Computed values

With DFT-r2SCAN, we obtain for a vacancy of O next to a vacancy of Si in α-quartz SiO2 (P3221) (charge -2) a Bader partial charge q on one oxygen atom lying 0.7 Å from the defect center of -1.61 e, a Bader partial charge q on one silicon atom lying 1.0 Å from the defect center of 3.22 e, a Bader partial charge q on one oxygen atom lying 2.1 Å from the defect center of -1.62 e, a Bader partial charge q on one silicon atom lying 2.3 Å from the defect center of 3.23 e, a Bader partial charge q on one oxygen atom lying 2.3 Å from the defect center of -1.59 e and a Bader partial charge q on one oxygen atom lying 3.1 Å from the defect center of -1.62 e.